crystal & symmetry & case & method & result \\
\hline
1T-HfS2 & P-3m1 & Nb on Hf's site & HSE06 hybrid DFT & distance between Nb and its nearest neighbor S in the +1 charge state 2.46 Å; distance of the Nb atom from the lattice site, charge +1 0.02 Å; distance between Nb and its nearest neighbor S in the 0 charge state 2.46 Å; distance of the Nb atom from the lattice site, charge 0 0.01 Å; distance between Nb and its nearest neighbor S in the -1 charge state 2.53 Å; distance of the Nb atom from the lattice site, charge -1 0.00 Å \\
2H-WS2 & P6_3/mmc & Nb_W & DD-RSH-CAM & distance between Nb and its nearest neighbor S in the 0 charge state 2.42 Å; distance of the Nb atom from the lattice site, charge 0 0.01 Å; distance between Nb and its nearest neighbor S in the -1 charge state 2.43 Å; distance of the Nb atom from the lattice site, charge -1 0.02 Å \\